Simulation summary

compound  symmetry  method  result
Sc4Pt2Ag  R-3m, #166  SevenNet-0 (machine-learned potential)  G_VRH 17.51 GPa; modulus of elasticity (Hill average) 49.40 GPa; elastic tensor component C11 120.8 GPa; elastic tensor component C12 99.61 GPa; elastic tensor component C13 73.49 GPa; elastic tensor component C33 107.0 GPa
Zr4AsN2S  P-6m2, #187  PET-OMat-S (machine-learned potential)  G_VRH 98.34 GPa; modulus of elasticity (Hill average) 246.1 GPa; elastic tensor component C11 265.0 GPa; elastic tensor component C12 96.76 GPa; elastic tensor component C13 117.2 GPa; elastic tensor component C33 299.8 GPa
ordered AgAlTe0.5Se1.5  Fmm2, #42  HSE06  G_VRH 18.56 GPa; modulus of elasticity (Hill average) 49.82 GPa; mixing energy relative to AgAlSe2 and AgAlTe2 in the P-4m2 structure 9.456 meV atom⁻¹; ν_VRH 0.342; isotropic aggregate VP 3.917 km/s; vt (polycrystal) 1.918 km/s
ordered In0.5Al0.5P0.5As0.5  P222_1, #17  HSE06  G_VRH 39.51 GPa; modulus of elasticity (Hill average) 100.4 GPa; ν_VRH 0.271; empirically predicted hardness HV 5.965 GPa; isotropic aggregate VP 5.431 km/s; vt (polycrystal) 3.043 km/s